Calculated properties

According to r²SCAN, RuPdAl$_{2}$ (P4/mmm) has a formation energy of -0.9 eV per atom.
At the r2SCAN+rVV10 level, C$_{12}$H$_{14}$Cl$_{2}$I$_{4}$N$_{2}$Pb (P2$_{1}$/c) shows a formation energy of -0.2 eV per atom.